Crystal  Symmetry  System  Functional  Remark  Formation energy [eV]
CoNi₂Cu₅  Pm  Ni_Co⁰ defect, 32-atom supercell, referenced to the pure elements  r2SCAN  -  -0.1
MgSc₄Ag₅  P4/mmm  V_Ag⁰ defect (site 2 of 3), 40-atom supercell, referenced to the pure elements  SOGGA11  doubtful: it includes the strain energy of another functional's geometry  0.8
Zr₄ZnGa  P4/mcc  Zn_Zr⁰ defect, 24-atom supercell, referenced to the pure elements  r2SCAN+D3(BJ)-ATM  doubtful: it includes the strain energy of another functional's geometry  0.9
Sc3In2Al3N8  P2/m  neutral N interstitial, 32-atom cell, from the pure elements  vdW-DF2  doubtful: it includes the strain energy of another functional's geometry  4.4